N on C's site near the interface of SiO2 on the polar faces of 4H-SiC, 1.5 Å into the 4H-SiC from interface 1, the Si face, (0001), of 4H-SiC against SiO2, at a site bonded to 4 Si by r2SCAN (remark: one site in one model; shallow levels aren't counted) => thermodynamically stable charge state over the entire 4H-SiC band gap 1 e